First-principles data

V8W3Mn (P-4m2, No. 115) | AM05 (remark: doubtful: it includes the strain energy of another functional's geometry) | ΔE_mix vs. Fd-3m WV2 and Fd-3m MnV2: 29.86 meV atom⁻¹